First-principles data

Q: What does GGA-PBEsol give for stannite-type Cu2ZnGeTe4?
A: The heat of formation is -0.1 eV atom⁻¹.

Task: estimate the r²SCAN result for rhombohedral Cd1 Ga1 S1 Sb1 (space group R3m, #160).
Answer: heat of formation -0.5 eV atom⁻¹

Q: What does r2SCAN+D3(BJ)-ATM give for tetragonal ordered Mg0.5Cd0.5SiP2 (space group I-4, #82)?
A: The heat of formation is -0.4 eV atom⁻¹.

Q: What does GGA-PBEsol give for Ba2ZnTe2F2 (space group P-4m2)?
A: The heat of formation is -2.3 eV atom⁻¹.